Calculated properties

We ran DD-PBE0 on r²SCAN geometries on an Mo atom dissolved interstitially in amorphous La2O3 (charge +3, Fermi level at mid-gap, mean over cells' lowest sites) (remark: not checked against measurements; a learned potential made the glass; the glass settled further in some cells; this method may prefer other sites) and found that its solution energy with a gas-phase Mo atom as reference is -5.54 eV.
We ran LAK ΔSCF on r²SCAN geometries on a Zn atom (with a share of the trapped electrons; neighbours O at 1.94, 1.99 and 2.03 Å; nearest metal In at 2.56 Å; 1.8 Å from the defect) at an O vacancy (charge 0; the missing O was bonded to 2 In and 2 Zn; nearest metals Zn at 1.8 Å, In at 1.9 Å, Zn at 2.2 Å, In at 2.5 Å and In at 2.9 Å) in In-Ga-Zn oxide (amorphous, 2:1:2 metal atomic ratio) (remark: not checked against measurements; a learned potential made the glass; it may ionize in a larger cell) and found that its EB(Zn 2p) − ⟨EB(Zn 2p, defect-free film)⟩ is -0.27 eV.
We ran r²SCAN ΔSCF on r²SCAN+rVV10 geometries on an O atom (bonded to S) of intact adsorbed SO2 on clean Ir(111) (coverage 0.98 per nm²) (remark: not checked against measurements) and found that its BE(O 1s) + Φ(adsorbate-free surface) − BE(O 1s, O bonded to S in SO2 gas) is -4.34 eV, its initial-state O 1s chemical shift referenced to S-bonded O in the free SO2 molecule, after adding the surface's pre-adsorption work function is -0.83 eV and its screening term in ΔEB(O 1s) relative to S-bound O in SO2(g), with the adsorbate-free work function φ added to the Fermi-referenced EB is -3.51 eV.
When Al/Co-terminated CoAl(110) with one Al atom 2.1 Å below the surface replaced by Cl is calculated with BEEF-vdW on rescaled rev-vdW-DF2 geometries (remark: the same calculation in rev-vdW-DF2 missed its lab check on pure metals), the substitution energy of Cl for Al (Cl referenced to gas-phase HCl minus ½ H2, Al to solid Al) is 4.93 eV and the segregation energy relative to the equivalent site 4.1 Å below the surface (negative if this site is favored) is -0.80 eV.
When one adsorbed Mo atom on an Ag(110) substrate is calculated with transition-state theory on r²SCAN+rVV10 (remark: this method missed its lab check on barriers; the adatom is metastable, as it's lower once it enters or rearranges the surface), the per-path rate constant for hopping in the direction with the second-lowest barrier at 25 °C is 2.9e-06 s⁻¹, the per-path rate constant for hopping in the direction with the second-lowest barrier at 100 °C is 0.012 s⁻¹, the per-path rate constant for hopping in the direction with the second-lowest barrier at 250 °C is 170 s⁻¹ and the per-path rate constant for hopping in the direction with the second-lowest barrier at 400 °C is 33000 s⁻¹.
When La-substituted wurtzite Al0.83Sc0.17N (2.08% cation-site substitution) (stress-free, one quasi-random Al39Sc8LaN48 cell, single domain) is calculated with r²SCAN+rVV10 (remark: not checked against measurements), the piezoelectric tensor component e33 is 1.96 C/m2, the piezoelectric tensor component e31 is -0.66 C/m2, the piezoelectric tensor component e15 is -0.36 C/m2 and the e31,f is -1.53 C/m2.
We ran r2SCAN on the (1 1 0) surface plane of PbS (Fm-3m, cubic) (16.9 Å slab, with a stepped cut in a cell of 5.98 × 8.45 Å, for the Pb atom 0.02 Å below the outermost atom) (remark: may depend on the slab's thickness) and found that its Bader charge is 1.00 e and its shortest Pb-S interatomic distance is 2.726 Å.
When B-substituted wurtzite AlN (8.33% cation-site substitution) ((0001) film at 0% biaxial strain, one quasi-random Al44B4N48 cell, single domain) is calculated with r²SCAN+rVV10, the clamped-ion piezoelectric constant e33 is -0.45 C/m2, the internal-strain contribution to the piezoelectric constant e33 is 1.84 C/m2 and the clamped-ion elastic stiffness C33 is 494 GPa.
When the gas-phase dissociative ionization e⁻ + GaEt2Cl → GaEt2⁺ + Cl + 2 e⁻ is calculated with CCSD(T)//ωB97X-D3(BJ) (remark: not checked against measurements), the minimum energy thermochemically required for the reaction at 0 K is 10.56 eV.
We ran LAK on r²SCAN geometries on an O atom (bonded to 2 In and 1 Zn; 3.81 Å from the defect) at an O vacancy (charge 0; the missing O was bonded to 2 In, 1 Ga and 1 Zn; nearest metals Ga at 2.0 Å, Zn at 2.5 Å, In at 2.6 Å, In at 2.9 Å and Zn at 3.3 Å) in low-density a-InGaZnO4 model with ρ = 4.75 g·cm⁻³ (remark: such values missed their lab check; a learned potential made the glass) and found that its C_Q(¹⁷O) is 4.46 MHz.
We ran transition-state theory on r²SCAN+rVV10 on the reaction EtI → C2H5* + I* (EtI = iodoethane) on clean W(110) (1.13 nm² cell, gas at 10 Pa) (remark: this method missed its lab check on sticking probabilities; with estimated vibrations) and found that its Ea(from adsorbed state, 250 °C) in the Arrhenius rate law is 0.16 eV, its log10 A (s⁻¹), reaction from the adsorbed state, 250 °C is 13.6, its base-10 logarithm of the unimolecular rate constant from the adsorbed state in s⁻¹ at 250 °C is 12.1, its log10 of the reverse rate constant in s⁻¹ at 250 °C is -9.3 and its log10 of the reaction probability at 250 °C is 0.0.
We ran r²SCAN on r²SCAN+rVV10 geometries on an O atom (bonded to H and C) of intact adsorbed ethylene glycol on clean Cu(111) (coverage 1.14 per nm²) and found that its O Bader charge (ground state) is -1.20 e, its Bader charge on O in the core-hole state, including the charge of the hole is -0.78 e and its extra electrons in the adsorbate's Bader volumes with the core hole relative to the ground state (overestimate of charge transfer) is 0.44.
We ran r²SCAN + T-matrix and Boltzmann transport on Na on Si's site in 4H-SiC (P63mc) (4H polytype, quasi-cubic (k) Si site, charge -3, no free-carrier scattering, 1e20 defects/cm³, 300 K, relaxation-time approximation) (remark: this method missed its lab check on dopants that give free carriers; the defect's scattering is probably a little low) and found that its phonon frequency at 50% thermal conductivity accumulation is 3.1 THz and its phonon MFP Λ at κ_cum/κL = 50% is 1400 nm.
When a Hf atom (bonded to 6 O at 1.93 to 2.31 Å; 7.0 Å into the amorphous HfSiO4 from the interface) in a stack of HfSiO4 layer on the (001) surface of silicon is calculated with HSE06 ΔSCF (remark: atoms' shifts narrowly missed their lab check; one small model of the interface; the frozen core made Hf's shifts 21% too large in test molecules), the Hf 4f BE shift (reference: mean peak position inside the amorphous HfSiO4 film) is -0.69 eV.
When the aqueous oxidation of the Ge-Ge bond of GeH2(GeH3)-GeH3 (a cluster model of germanium) by H2O2 with NH3 (3 further explicit waters, etchant at 1 mol/L, its parts already together, one-step oxidation) is calculated with ωB97M-V/C-PCM//B3LYP-D4 (remark: this method missed its lab check; probably too high, as this functional overestimates saddles with a long O-O bond; ωB97M-V's barriers for Ge and SiGe are far above those from measured etch rates), the effective activation Gibbs energy at 25 °C (maximum rise above the lowest preceding minimum, reactants included) is 151.3 kJ/mol and the common logarithm of the transition-state theory (TST) rate per bond per second with 1 molar pre-associated etchant at 25 °C is -13.7.
When the gas-phase dissociation GaH(NMe2)2⁻ → GaH(NMe2)⁻ + NMe2 is calculated with ωB97M-V//ωB97X-D3(BJ) (remark: not checked against measurements; the ion is at best metastable), the reaction energy for dissociation at 0 K is 1.79 eV.
When the elementary step CH3N(CH)CHCN(CH3)CH3* + * → CH3N(CH)CHCN(CH2)CH3* + H* on Co(0001) is calculated with RPBE//rev-vdW-DF2 (remark: not checked against measurements), the energy change of the surface reaction, each species adsorbed on its own is 0.15 eV.
We ran PBE0-D3(BJ) on r²SCAN+rVV10 geometries on the reaction Si-C + HF → Si-F + H-C of one molecule with one Si-C bond in amorphous SiBCN with 8% H (modelled as Si28B24N54C8H10) (at one 1.77 Å bond picked for a low product, with the attacked Si bonded to 2 N and 1 C, and the leaving C to 1 B and 2 Si at angles of 110° and 117° to the bond) (remark: the same calculation in r2SCAN+rVV10 missed its lab check on reaction energies; the glass is a bond-switching model; other bonds change too; this glass's gap and easiest reactions may be those of defects; the molecule splits at another bond first; the attacked bond doesn't fully break) and found that its ΔE_rxn (vs. free molecule + empty glass, negative = favourable) is -3.47 eV.
We ran ωB97M-V without VV10//ωB97X-D3(BJ) on gaseous ScH2(OH) (name: dihydrido(hydroxo)scandium) (remark: not checked against measurements) and found that its static isotropic electronic polarizability α_iso is 6.91 Å³.
When atomic F adsorbed on fluorinated anatase TiO2(101), with 5.2 terminal F and 5.2 bridging F per nm² (coverage 0.86 per nm²) is calculated with rev-vdW-DF2//r²SCAN+rVV10 (remark: not checked against measurements), the adsorption energy E_ads (negative = exothermic) is -0.89 eV and the adsorption energy relative to ½ F2 is 0.29 eV.
When an In atom (bonded to 5 O at 2.09 to 2.35 Å) in In-Ga-Zn oxide (amorphous, 4:2:3 metal atomic ratio) (defect-free, quenched sample 2) is calculated with LAK on r²SCAN geometries (remark: such values missed their lab check, which had only other elements; a learned potential made the glass), the ¹¹⁵In C_Q is -174 MHz.
When the oxygen vacancy with added fluorine near the interface between Si4O5N2 and (001) silicon (0.3 Å into the amorphous Si4O5N2 from interface 1) is calculated with HSE06 (remark: one site in one model; its depth differs with its charge; not checked against measurements), the binding energy referenced to a single F atom in vacuum (p-type limit with EF at the Si VBM, positive for exothermic binding) is 4.85 eV.
When a C atom (bonded to H, 2 C and Pt, and to Ti of the surface) of intact adsorbed Pt(MeCp)Me3 on bare C54-TiSi2(001) (coverage 0.64 per nm²) is calculated with PBEsol ΔSCF on r²SCAN+rVV10 geometries (remark: its lab check passed, but had no case like this; the thin slab distorts; the surface is metastable, as it has a lower form; partly dissociated, with a bond stretched by over 18%; at best metastable, as a reacted form is lower), the Fermi-referenced C 1s XPS binding energy calibrated to a single measured peak is 284.57 eV.
When a slab model of the orthorhombic Pbcn HfO2 (110) surface (free-standing, 4 cation layers) (indexed on a 4.9 × 5.7 × 5.2 Å cell, with 2 H2O taken up on each face per 39 Å² cell) is calculated with one-shot HSE06 on r²SCAN+rVV10 orbitals and geometries (remark: not checked against measurements; sensitive to the arrangement of H; the k-mesh can miss a band edge), the VBM depth below the mean vacuum level of the two faces is 8.21 eV, the electron affinity averaged over both surfaces is 1.44 eV and the calculated E_gap (counting any surface states) is 6.76 eV.